Calculated properties

With PBEsol, we obtain for $\mathrm{B_{Si}}$ in diamond cubic Si (1 in 32) a ΔE$_{sub}$ of 0.6 eV.
With LDA, we obtain for $\mathrm{Si_{C}}$ (site 1 of 2) in C3 Hf1 Ta2 in Immm (under -1.5% of biaxial strain in the (001) plane ({110} on the underlying cubic axes), 1 in 15) a ΔE$_{sub}$ of 4.1 eV.
Calculations on S substituting for O (site 2 of 3) in beta-Li3PO4 in Pmn21 (1 in 16) with r2SCAN yield a ΔE$_{sub}$ of 4.0 eV.
Calculations on $\mathrm{Ga_{Si}}$ in Al2 O6 Si1 Zn1 in P-3m1 (1 in 4) with MACE-MPA-0+D3(BJ) (machine-learned potential) yield a ΔE$_{sub}$ of 0.9 eV.
Calculations on Al substituting for Co in CoSi2 in R-3m (under -2.25% of biaxial strain in the (111) plane, 1 in 8) with SevenNet-l3i5 (machine-learned potential) yield a ΔE$_{sub}$ of 2.6 eV.
Calculations on $\mathrm{N_{S}}$ in ordered LaSe$_{0.75}$S$_{0.25}$ in Pm-3m (1 in 4) with r2SCAN yield a ΔE$_{sub}$ of 2.6 eV.
With PET-OMAD-S (machine-learned potential), we obtain for $\mathrm{Al_{Ge}}$ in Ge1 Sb2 Te4 in R-3m (1 in 4) (remark: doubtful) a ΔE$_{sub}$ of -0.7 eV.
With MACE-MPA-0 (machine-learned potential), we obtain for $\mathrm{P_{Se}}$ in Hg1 Se1 in R3m (under -1.2% of biaxial strain in the (111) plane, 1 in 16) a ΔE$_{sub}$ of 0.7 eV.